Calculated properties

Crystal & Case & Method & Remark & Mean number of cations bound to N & Average N bond length [Å] & Average Bader effective charge of N [e] & d$_{min}$(N–N) [Å] & Shortest N–vacancy distance d(N–V_O) [Å] & Average change in the vectors between bonded atoms far from any dopant [Å] \\
\hline
a free-standing (100) film of 6 cation layers cut from polar orthorhombic (Pca21) ZrO2 & polar axis c, 1×2 cell, bare, doped with 2 N for O and 1 O vacancy per 51 Å² cell, dopants in the outermost cation layer & r²SCAN+rVV10 & not checked against measurements; the doped film is only metastable & 4 & 2.155 & -1.67 & 2.75 & 2.95 & 0.01 \\